DFT results

According to r2SCAN+rVV10, MgK2I4 (Cmmm) has a V/N of 44.8 Å3/atom. According to evGW0 from r2SCAN, AgRb2As (Cmcm) has an evGW0 direct band gap of 2.29 eV.